Computed values

transition-state theory on RPBE//r2SCAN+rVV10 gives the etch step (*Ge)(*GeH)2GeH + HCl(g) → (*Ge)(*GeH)GeHCl + *GeH2 (HCl breaking the Ge-Ge chain bond) on hydrogen-terminated germanium (110) with one Ge-H bond per top-layer atom (1.36 nm² surface cell) (remark: r2SCAN+rVV10 missed its lab check on barriers) a log10(r/s⁻¹) for barrier crossing per vacant site from the gas at 1 Torr and 25 °C of -29.9, a log10(r/s⁻¹) for barrier crossing per vacant site from the gas at 1 Torr and 250 °C of -15.5 and a log10(r/s⁻¹) for barrier crossing per vacant site from the gas at 1 Torr and 600 °C of -7.8.